## Sn3Se4, point defect Ga_Sn (site 1 of 2) in a sheet, 1 in 12
PBEsol results
electronic DOS in a window of about ±0.4 eV centered on the Fermi energy: 0.383 states/eV per atom

## Sc8C3O (R-3m), point defect Mo_Sc (next to 3 C), 1 in 16
r2SCAN results
electronic DOS in a window of about ±0.4 eV centered on the Fermi energy: 0.607 states/eV per atom

## Mg6ZnGa (Fmmm), point defect Au_Mg (next to 2 Ga, 8 Mg and 2 Zn), 1 in 24
SG4 results
electronic DOS in a window of about ±0.4 eV centered on the Fermi energy: 0.392 states/eV per atom

## ThPtAl (P31m)
MS-PBEl results
electronic DOS in a window of about ±0.4 eV centered on the Fermi energy: 0.511 states/eV per atom

## Ti3NbAl2N2 (P3m1), point defect Bi_Ti (site 1 of 3), 1 in 12
PBEsol results
electronic DOS in a window of about ±0.4 eV centered on the Fermi energy: 0.436 states/eV per atom

## Mg2Ga5 (I4/mmm), neutral point defect V_Ga (8-fold site), 28-atom cell
optPBE-vdW results
electronic DOS in a window of about ±0.4 eV centered on the Fermi energy: 0.321 states/eV per atom

## MgMnPd6 (I4mm)
PBEsol results
electronic DOS in a window of about ±0.4 eV centered on the Fermi energy: 0.851 states/eV per atom
spin polarisation in the vicinity of the Fermi level: 8.04 %
largest atomic spin magnetic moment: 3.929 Bohr magnetons

## MnAu14Ge (Amm2), neutral Au interstitial, 32-atom cell
r2SCAN results
electronic DOS in a window of about ±0.4 eV centered on the Fermi energy: 0.303 states/eV per atom
spin polarisation in the vicinity of the Fermi level: -2.62 %
cell spin magnetic moment: 8.662 Bohr magnetons
largest atomic spin magnetic moment: 4.313 Bohr magnetons

## WIr2Pd (P-6m2), under +0.75% of biaxial strain in the (0001) plane
r2SCAN results
electronic DOS in a window of about ±0.4 eV centered on the Fermi energy: 0.695 states/eV per atom

## TiPt2SSe5 (P3m1), neutral point defect V_Se (site 2 of 5), 36-atom cell
r2SCAN results
electronic DOS in a window of about ±0.4 eV centered on the Fermi energy: 0.252 states/eV per atom

## La2NiS (Cmcm)
r2SCAN+SOC results
electronic DOS in a window of about ±0.4 eV centered on the Fermi energy: 0.748 states/eV per atom

## ScAsTe (P4/nmm), Si substituting for As, 1 in 8
PBEsol results
electronic DOS in a window of about ±0.4 eV centered on the Fermi energy: 0.327 states/eV per atom